The neutral V<sub>Fe</sub> defect in FeLaSi<sub>3</sub> (I4mm, No. 107) (25 atoms per supercell) was studied in LDA, where its density of states within about 0.4 eV of the Fermi energy equals 0.446 states/eV per atom.
The (010) facet of ordered Mg<sub>0.5</sub>Zn<sub>0.5</sub>S (Pnma, No. 62) (7.3 Å thin film) was studied in HSE (remark: doubtful: the cells may differ in a second way, such as a distortion that only some of them made, so their differences needn't come from the stated change), where its surface formation energy equals 0.38 J m⁻².
Within rSCAN, the (11-20) facet of RhNaS<sub>2</sub> (P-3m1, No. 164) (3.6 Å thin film) (remark: doubtful) is found to have a work function of 5.12 eV.
Within N12, Au substituting for Ca in CaGe2O5 (Pbam) (1 in 4) (remark: doubtful: it includes the strain energy of another functional's geometry) is found to have an energy of substitution of 8.69 eV.
Within HSE, the neutral V<sub>Ge</sub> defect (next to 2 Ge and 2 Si) in Sn<sub>5</sub>Ge<sub>4</sub>Si<sub>3</sub> (Cm, No. 8) (relative to the pure elements, supercell of 36 atoms) (remark: doubtful: it includes the strain energy of another functional's geometry) is found to have a formation enthalpy of 0.58 eV.
K substituting for Ba in BaAg6P2 (P4/mmm) (1 in 4) was studied in BLYP, where its density of states within about 0.4 eV of the Fermi energy equals 0.309 states/eV per atom.
The (11-20) facet of ordered Zr<sub>0.5</sub>Ti<sub>0.5</sub>B<sub>2</sub> (P6/mmm, No. 191) (7.7 Å thin film) was studied in GAM (remark: doubtful: it includes the strain energy of another functional's geometry), where its surface formation energy equals 4.35 J m⁻².
Within HSE, the (110) facet of NiCo<sub>2</sub>B (I-4, No. 82) (11.8 Å thin film) is found to have a largest local spin magnetic moment μ<sub>spin</sub> of 2.103 μB.
Within evGW0@r2SCAN, TeSe<sub>2</sub> (C2, No. 5) is found to have a calculated E<sub>g</sub>^dir of 1.835 eV.
Within vdW-DF3-opt2, a neutral Ar interstitial in Li2BaCaP2 (P-3m1) (54-atom cell, from the pure elements) (remark: doubtful: it includes the strain energy of another functional's geometry) is found to have a formation enthalpy of 2.60 eV.
A 2D sheet of GaSF (P3m1, No. 156) (4 ML) was studied in TASK, where its calculated energy band gap equals 0.00 eV.
The (11-20) facet of IrCuS<sub>2</sub> (R-3m, No. 166) (7.1 Å thin film) was studied in HSE, where its calculated E<sub>g</sub>^dir equals 1.200 eV.
Si substituting for P in wurtzite BP (P63mc) (1 in 18) was studied in r²SCAN, where its lattice parameter along the a axis equals 3.189 Å, its cell length c equals 5.304 Å, its avg. dopant–NN distance (4 neighbors) equals 2.014 Å and its relative change in volume per atom equals 0.322 %.
The Cd<sub>Pd</sub> defect (12-fold site) in Pd<sub>3</sub>SrP (C2/m, No. 12) (on 1 of 18 sublattice sites) was studied in GGA-PBEsol, where its density of states within about 0.4 eV of the Fermi energy equals 0.387 states/eV per atom.
ordered Sn<sub>0.5</sub>Ge<sub>1.5</sub>SiN<sub>4</sub> (C2/m, No. 12) was studied in HISS, where its calculated largest spacing between adjacent energy levels near the Fermi level equals 3.818 eV and its calculated energy gap between occupied and unoccupied states equals 3.818 eV.
Within rev-vdW-DF2, the (100) facet of ordered Cd<sub>0.5</sub>Zn<sub>0.5</sub>Se (Pmn2<sub>1</sub>, No. 31) (6.2 Å thin film) is found to have a CBM depth below vacuum of 4.24 eV.
Within r²SCAN, the (010) facet of double perovskite RuNiLa<sub>2</sub>O<sub>6</sub> (8.5 Å thin film) is found to have an IP of 4.48 eV.
The (110) facet of Pd<sub>2</sub>Ba<sub>3</sub>Ge<sub>4</sub> (C2/m, No. 12) (11.9 Å thin film) was studied in HSE12s, where its calculated energy band gap equals 0.00 eV.
Within PBEsol+DMFT, the (11-20) facet of NbLa<sub>2</sub>MgO<sub>6</sub> (R-3, No. 148) (8.6 Å thin film) is found to have a largest local d moment surviving at long times in the paramagnet of 0.540 μB, a max. instantaneous d moment of 1.430 μB and a m*/m<sub>band</sub> of 1.645.
Within HSE, InAlPt<sub>5</sub>Pd (Immm, No. 71) is found to have a calculated energy band gap of 0.00 eV.
Within AM05, the neutral Al<sub>Ga</sub> defect (site 1 of 2) in AlGa<sub>2</sub>In<sub>4</sub>P<sub>7</sub> (R3m, No. 160) (relative to the pure elements, supercell of 42 atoms) (remark: doubtful: it includes the strain energy of another functional's geometry) is found to have a formation enthalpy of -0.29 eV.
Within GGA-PBEsol, Na2CuCaYS4 (P-42m) is found to have an electron effective mass of 0.47 m0.
Within HSE, the neutral V<sub>Al</sub> defect in ordered PdIn<sub>0.75</sub>Al<sub>0.25</sub> (R3, No. 146) (32 atoms per supercell) is found to have a density of states within about 0.4 eV of the Fermi energy of 0.321 states/eV per atom.
Within r²SCAN, the In<sub>Zn</sub> defect in Zn<sub>2</sub>CaRb<sub>2</sub>S<sub>4</sub> (C2/m, No. 12) (on 1 of 8 sublattice sites) is found to have a lattice parameter along the a axis of 15.34 Å, a unit-cell edge length b of 4.094 Å, a cell length c of 7.780 Å, an avg. dopant–NN distance (4 neighbors) of 2.632 Å and a relative change in volume per atom of 2.350 %.